DFT results

compound & symmetry & method & remark & result \\
\hline
monoclinic LiNbAs2O6 & C2, no. 5 & r2SCAN shifted to the HSE06 gap & - & threshold energy for direct absorption of 1 per micrometer 4.61 eV; calculated absorption onset relative to the band gap 0.10 eV; threshold energy for direct absorption of 10 per micrometer 4.67 eV; direct-transition absorption coefficient α(589 nm) 0.00 per μm; ideal solar conversion efficiency of a 0.5 micron thick PV cell without phonon-assisted absorption 0.0 % \\
tetragonal Zr4NbN4 (zirconium niobium nitride) & I4/m, no. 87 & r2SCAN & - & σ_abs/V for a small spherical nanoparticle in water at λ = 400–700 nm 18 μm²/μm³; σ_abs/V for a small spherical nanoparticle in water at λ = 700–1350 nm 3.6 μm²/μm³ \\
monoclinic Cs2Br3Cl6 & C2/c, no. 15 & r2SCAN+rVV10 & - & calculated E_gap 0.20 eV \\
tetragonal ZnOs2O6 (zinc osmium oxide) & P42/mnm, no. 136 & r2SCAN & - & cell volume per atom 10.8 Å³/atom \\
orthorhombic V5GaC2 (vanadium gallium carbide) & Immm, no. 71 & r2SCAN & - & interband imaginary permittivity ε″ at 3 eV 15; interband imaginary permittivity ε″ at 5 eV 11 \\
monoclinic Y6GeAs5 & C2/m, no. 12 & r2SCAN & metallic, and in good metals electrons carry most of the heat & B/G ratio 1.72; longitudinal speed of sound 5.07 km/s; shear sound velocity 2.90 km/s; Debye sound velocity vD 3.22 km/s; ΘD 329 K; minimal lattice thermal conductivity (k_min) 0.71 W/m-K \\
Tl3Y3NpSe8 & R-3m & r2SCAN+rVV10 & - & effective mass of electrons 4.30 m0 \\
Pt2Au3 & R-3m & r2SCAN & - & shear modulus 40.7 GPa; Young's modulus 114 GPa; Poisson's coefficient ν 0.40; calculated density 19.7 g/cc; bulk modulus under hydrostatic loading 199 GPa; universal anisotropy index (5G_V/GR + KV/KR − 6) 1.1 \\